{"formula": "monoclinic HfO2", "sg": "P2_1/c, no. 14", "case": "V_Hf–F_O, global-minimum configuration found for each charge state", "xc": "DD-r2SCAN", "remark": "not checked against measurements", "relaxation volume of the defect with charge -3, electron chemical potential at the VBM [Å^3]": 9.6, "relaxation volume in charge state -3 with the Fermi level at the conduction band minimum [Å^3]": 5.8, "rate of change of the formation energy with equibiaxial tensile strain in (001), charge -3, Fermi level at the top of the valence band [meV/%]": -167, "rate of change of formation energy with axial tensile strain, stress applied along [100] only, charge -3, electron chemical potential at the valence band maximum [meV/%]": -173}
{"formula": "InGaZnO4", "sg": "P2/m, no. 10", "case": "Pt_Ga center, cation-ordered structure, lowest-energy configuration for each charge state", "xc": "DD-r2SCAN", "remark": "not checked against measurements", "relaxation volume of the defect with charge 0 [Å^3]": 6.0}
{"formula": "α-quartz SiO2", "sg": "P3_221, no. 154", "case": "V_O–V_O, global-minimum configuration found for each charge state", "xc": "r2SCAN", "remark": "not checked against measurements", "relaxation volume of the defect with charge -1, electron chemical potential at the VBM [Å^3]": -10.1, "relaxation volume in charge state -1 with the Fermi level at the conduction band minimum [Å^3]": -25.0}
{"formula": "3C-SiC", "case": "N_i center, in the most stable geometry along its diffusion pathway", "xc": "HSE06", "remark": "not checked against measurements", "relaxation volume of the defect with charge +1, electron chemical potential at the VBM [Å^3]": 10.4, "relaxation volume in charge state +1 with the Fermi level at the conduction band minimum [Å^3]": 10.0}
{"formula": "wurtzite GaN", "sg": "P63mc", "case": "Al on Ga's site, in its lowest form at each charge", "xc": "r2SCAN", "remark": "not checked against measurements", "relaxation volume of the defect with charge 0 [Å^3]": -2.0, "formation energy sensitivity to equibiaxial tensile strain in the (001) plane for the defect with charge 0, ∂E_form/∂ε [meV/%]": 34, "∂E_form/∂ε for [100] uniaxial loading with free lateral relaxation, tensile strain positive, charge 0 [meV/%]": 11}
{"formula": "wurtzite AlN", "sg": "P6_3mc, no. 186", "case": "H_i–Zn_Al, global-minimum configuration found for each charge state", "xc": "r2SCAN", "remark": "not checked against measurements", "relaxation volume of the defect with charge 0 [Å^3]": 8.1, "formation energy sensitivity to equibiaxial tensile strain in the (001) plane for the defect with charge 0, ∂E_form/∂ε [meV/%]": -111, "∂E_form/∂ε for [100] uniaxial loading with free lateral relaxation, tensile strain positive, charge 0 [meV/%]": -39}
{"formula": "zinc-blende SiGe", "sg": "F-43m", "case": "interstitial C, an ordered alloy, in the lowest form on its migration path", "xc": "HSE06", "remark": "not checked against measurements", "relaxation volume of the defect with charge 0 [Å^3]": 9.3}
{"formula": "β-Ga2O3", "sg": "C2/m", "case": "N on O's site, in its lowest form at each charge", "xc": "HSE06", "remark": "not checked against measurements", "relaxation volume of the defect with charge +1, electron chemical potential at the VBM [Å^3]": 3.5, "relaxation volume in charge state +1 with the Fermi level at the conduction band minimum [Å^3]": 10.9, "rate of change of the formation energy with equibiaxial tensile strain in (001), charge +1, Fermi level at the top of the valence band [meV/%]": -198, "rate of change of formation energy with axial tensile strain, stress applied along [100] only, charge +1, electron chemical potential at the valence band maximum [meV/%]": -106}
{"formula": "WC-type TaN", "case": "Cu_Ta center", "xc": "r2SCAN", "remark": "not checked against measurements", "Ω_rel [Å^3]": -1.6, "dE_f/dε for biaxial strain in the (001) plane, tension positive [meV/%]": -46, "strain derivative of the defect formation energy under uniaxial tension along [100] [meV/%]": -16}
{"formula": "Si-I", "case": "Ga_i center, in the most stable geometry along its diffusion pathway", "xc": "r2SCAN", "remark": "this method missed its lab check", "relaxation volume of the defect with charge +1, electron chemical potential at the VBM [Å^3]": 14.1, "relaxation volume in charge state +1 with the Fermi level at the conduction band minimum [Å^3]": 11.3}
{"formula": "NiSi", "sg": "Pnma, no. 62", "case": "Si_i center, with one Ni atom displaced off-site", "xc": "r2SCAN", "Ω_rel (supercell size: 192 sites) [Å^3]": 18.7, "shortest defect–Ni distance [angstrom]": 2.18, "net atomic charge of the Si defect atom from Bader analysis [e]": 0.24}
{"formula": "sinoite (Si2N2O)", "case": "H_i–H_i, global-minimum configuration found for each charge state", "xc": "r2SCAN", "remark": "not checked against measurements", "relaxation volume of the defect with charge 0 [Å^3]": 6.2, "formation energy sensitivity to equibiaxial tensile strain in the (001) plane for the defect with charge 0, ∂E_form/∂ε [meV/%]": -94, "∂E_form/∂ε for [100] uniaxial loading with free lateral relaxation, tensile strain positive, charge 0 [meV/%]": -14}
{"formula": "monoclinic ZrO2", "case": "Pd_Zr center, global-minimum configuration found for each charge state", "xc": "DD-r2SCAN", "remark": "not checked against measurements", "relaxation volume of the defect with charge -1, electron chemical potential at the VBM [Å^3]": 3.7, "relaxation volume in charge state -1 with the Fermi level at the conduction band minimum [Å^3]": 3.4}
{"formula": "fcc Ni", "case": "Pt_Ni center", "xc": "PBEsol", "remark": "the same calculation in RPBE missed its lab check", "Ω_rel [Å^3]": 5.6, "dE_f/dε for biaxial strain in the (111) plane, tension positive [meV/%]": -112, "strain derivative of the defect formation energy under uniaxial tension along [100] [meV/%]": -22}
{"formula": "zinc-blende GaAs", "sg": "F-43m, no. 216", "case": "V_As–C_As, global-minimum configuration found for each charge state", "xc": "HSE06", "relaxation volume of the defect with charge +2, electron chemical potential at the VBM [Å^3]": -5.2, "relaxation volume in charge state +2 with the Fermi level at the conduction band minimum [Å^3]": 32.3, "biaxial strain coefficient of the defect formation energy ((001) plane, tensile positive), lowest value over all orientations, charge state +2, Fermi energy at the valence-band edge [meV/%]": -5, "(dE_f/dε_∥)_max over orientations, (001) biaxial strain, tension positive, q = +2, E_F = E_VBM [meV/%]": 43, "dE_f/dε for uniaxial stress ∥ [110] (ε > 0 in tension, q = +2, E_F = E_VBM, min. over orientations) [meV/%]": -22, "max. dE_f/dε over orientations (uniaxial stress ∥ [110], tensile ε > 0, q = +2, E_F = E_VBM) [meV/%]": 24}
{"formula": "CaF2", "sg": "Fm-3m, no. 225", "case": "As_i center, in the most stable geometry along its diffusion pathway", "xc": "PBEsol", "remark": "a rival form or path lies close; not checked against measurements", "relaxation volume of the defect with charge -1, electron chemical potential at the VBM [Å^3]": 37.2, "relaxation volume in charge state -1 with the Fermi level at the conduction band minimum [Å^3]": 26.4}
{"formula": "L12 Al3Sc", "sg": "Pm-3m", "case": "Mn on Sc's site", "xc": "r2SCAN", "remark": "not checked against measurements", "Ω_rel [Å^3]": -6.4, "on-site magnetic moment of the solute [μ_B]": 3.5, "change in total magnetic moment due to the defect [μ_B]": 3.6, "dE_f/dε for biaxial strain in the (001) plane, tension positive [meV/%]": 60, "strain derivative of the defect formation energy under uniaxial tension along [100] [meV/%]": 25}
{"formula": "Ge", "sg": "Fd-3m, no. 227", "case": "Ge-site Hf at the (111) ISF, q = 0", "xc": "r2SCAN (VASP)", "defect relaxation volume away from the fault, in the bulk-like region [Å^3]": 14.1}
{"formula": "HfZrO4", "sg": "Pc", "case": "Si on Hf's site next to a vacancy of O, an ordered alloy, in its lowest form at each charge", "xc": "DD-r2SCAN", "remark": "not checked against measurements", "relaxation volume of the defect with charge -1, electron chemical potential at the VBM [Å^3]": 3.0, "relaxation volume in charge state -1 with the Fermi level at the conduction band minimum [Å^3]": 0.8}
{"formula": "Al3Ti", "sg": "I4/mmm", "case": "Si on Al's site, the 4d Al site, D022 structure", "xc": "r2SCAN", "Ω_rel (supercell size: 256 sites) [Å^3]": -4.4, "shortest defect–Al distance [angstrom]": 2.68, "net atomic charge of the Si defect atom from Bader analysis [e]": -1.87}
{"formula": "CoAl", "sg": "Pm-3m", "case": "S trapped at a vacancy of Al, S next to 8 Co and 6 Al", "xc": "r2SCAN", "remark": "run without spin, though r2SCAN would give the crystal moments; rough, from a coarse k-mesh", "Ω_rel [Å^3]": -0.8}
{"formula": "zircon (ZrSiO4)", "case": "P_i center, in the most stable geometry along its diffusion pathway", "xc": "DD-r2SCAN", "remark": "a rival form or path lies close; not checked against measurements", "relaxation volume of the defect with charge -1, electron chemical potential at the VBM [Å^3]": 15.6, "relaxation volume in charge state -1 with the Fermi level at the conduction band minimum [Å^3]": 11.3}
{"formula": "fcc Ir", "case": "Fe_Ir center", "xc": "RPBE", "remark": "the same calculation in PBEsol missed its lab check", "Ω_rel [Å^3]": -1.9, "dE_f/dε for biaxial strain in the (111) plane, tension positive [meV/%]": 60, "strain derivative of the defect formation energy under uniaxial tension along [100] [meV/%]": 18}
{"formula": "diamond (C)", "case": "Ir_C center, global-minimum configuration found for each charge state", "xc": "DD-r2SCAN", "relaxation volume of the defect with charge 0 [Å^3]": 13.9, "formation energy sensitivity to equibiaxial tensile strain in the (001) plane for the defect with charge 0, ∂E_form/∂ε [meV/%]": -725, "strain derivative of the defect formation energy for uniaxial stress along [110] (tensile strain positive), charge state 0, minimum over defect orientations [meV/%]": -395, "strain sensitivity of the defect formation energy under [110] uniaxial tensile stress, signed maximum over orientations (q = 0) [meV/%]": -322}
{"formula": "C54 TiSi2", "sg": "Fddd, no. 70", "case": "Mn_Ti center", "xc": "RPBE", "remark": "not checked against measurements", "Ω_rel [Å^3]": -8.7, "on-site magnetic moment of the solute [μ_B]": 0.0, "change in total magnetic moment due to the defect [μ_B]": 0.0, "dE_f/dε for biaxial strain in the (001) plane, tension positive [meV/%]": 119, "strain derivative of the defect formation energy under uniaxial tension along [100] [meV/%]": 58}
{"formula": "B2 NiAl", "sg": "Pm-3m, no. 221", "case": "Al_Ni center", "xc": "r2SCAN", "remark": "not checked against measurements", "Ω_rel [Å^3]": 6.6, "dE_f/dε for biaxial strain in the (001) plane, tension positive [meV/%]": -53, "strain derivative of the defect formation energy under uniaxial tension along [100] [meV/%]": -16}
{"formula": "alpha-MoSi2", "sg": "I4/mmm, no. 139", "case": "Si_Mo center", "xc": "PBEsol", "remark": "not checked against measurements", "Ω_rel [Å^3]": 3.8, "dE_f/dε for biaxial strain in the (001) plane, tension positive [meV/%]": -173, "strain derivative of the defect formation energy under uniaxial tension along [100] [meV/%]": -64}
{"formula": "cubic GaP", "case": "H_i–N_P, global-minimum configuration found for each charge state", "xc": "DD-r2SCAN", "remark": "not checked against measurements", "relaxation volume of the defect with charge +1, electron chemical potential at the VBM [Å^3]": -4.8, "relaxation volume in charge state +1 with the Fermi level at the conduction band minimum [Å^3]": -7.7, "rate of change of the formation energy with equibiaxial tensile strain in (001), charge +1, Fermi level at the top of the valence band [meV/%]": 31, "dE_f/dε for uniaxial stress ∥ [110] (ε > 0 in tension, q = +1, E_F = E_VBM, min. over orientations) [meV/%]": -22, "max. dE_f/dε over orientations (uniaxial stress ∥ [110], tensile ε > 0, q = +1, E_F = E_VBM) [meV/%]": 53}
{"formula": "θ-CuAl2", "sg": "I4/mcm, no. 140", "case": "Re_Cu center", "xc": "PBEsol", "remark": "not checked against measurements", "Ω_rel [Å^3]": 6.5, "dE_f/dε for biaxial strain in the (001) plane, tension positive [meV/%]": -75, "strain derivative of the defect formation energy under uniaxial tension along [100] [meV/%]": -25}
{"formula": "zircon-type HfSiO4", "case": "La_Hf center, global-minimum configuration found for each charge state", "xc": "HSE06", "remark": "not checked against measurements", "relaxation volume of the defect with charge 0 [Å^3]": 18.5}
{"formula": "Mo5Si3", "sg": "I4/mcm", "case": "C on Si's site, the 4a Si site", "xc": "r2SCAN", "Ω_rel (supercell size: 192 sites) [Å^3]": -7.1, "shortest defect–Si distance [angstrom]": 2.10, "off-center displacement of the C defect atom [angstrom]": 0.35, "net atomic charge of the C defect atom from Bader analysis [e]": -1.50}
{"formula": "RuAl", "sg": "Pm-3m", "case": "Ar on Ru's site", "xc": "r2SCAN", "Ω_rel (supercell size: 216 sites) [Å^3]": 12.9, "shortest defect–Al distance [angstrom]": 2.80, "net atomic charge of the Ar defect atom from Bader analysis [e]": -0.27}